Zn$_3$CdHg$_2$S$_6$ (space group P1, no. 1); HSE06; cell length a 6.542 angstrom; b 6.928 angstrom; lattice parameter c 6.931 angstrom; volumetric mass density 5.505 g/cm³; average nearest-neighbor distance 2.400 angstrom